Task: estimate the HSEsol result for Ga substituting for In (site 2 of 4) in In4N3P (space group P3m1) (1 in 16).
Answer: electronic DOS in a window of about ±0.4 eV centered on the Fermi energy 0.064 states/eV per atom

Task: estimate the mBEEF result for an ultrathin sheet of cadmium iodide (space group P-3m1, trigonal) (2L).
Answer: hole effective mass (harmonic mean over directions) 0.673 m_0

Q: What does BEEF-vdW give for MgPtPd4 (space group Cmmm, orthorhombic)?
A: The electronic DOS in a window of about ±0.4 eV centered on the Fermi energy is 0.914 states/eV per atom.

Q: What does GFN1-xTB (tight binding) give for Cu4ICl3 (space group P-43m)?
A: The hole effective mass (harmonic mean over directions) is 1.949 m_0, the polycrystalline shear modulus in the Voigt-Reuss-Hill approximation is 14.11 GPa, the VRH Young's modulus is 39.12 GPa, the maximum phonon frequency at Γ (simulation cell) is 237.8 cm⁻¹, the mixing energy relative to CuI and CuCl in the F-43m structure is 10.08 meV/atom and the ν (Hill average) is 0.386.

Q: What does BEEF-vdW give for Pt12InSn3 (space group P4/mmm, tetragonal)?
A: The electronic DOS in a window of about ±0.4 eV centered on the Fermi energy is 0.439 states/eV per atom.

Q: What does PBEsol give for the (001) surface of Sr2SiO4 (space group Fddd) (12.9 Å film)?
A: The CBM depth below vacuum is 2.30 eV.

Task: estimate the SCAN result for Ru substituting for W in delta-WN (space group P-6m2) (1 in 18) (remark: doubtful: it includes the strain energy of another functional's geometry).
Answer: substitutional energy -0.08 eV

Q: What does PBEsol give for substitutional titanium on the vanadium site (Ti_V) (site 2 of 3) in Ba5V5O14 (space group P-3m1, trigonal) (substitution level 1/5)?
A: The electronic DOS in a window of about ±0.4 eV centered on the Fermi energy is 0.377 states/eV per atom, the spin polarization near EF is 59.45 %, the net spin magnetization integrated over the cell is 3.999 μ_B and the largest atomic spin magnetic moment is 1.209 μ_B.